DFT results

| formula | symmetry | method | specific heat at constant volume at 298 K [kJ/(kg K)] |
|---|---|---|---|
| monoclinic LaAsO3 | P21/c | r2SCAN | 0.382 |
| monoclinic MnAl2Se2S2 | C2 | r2SCAN | 0.466 |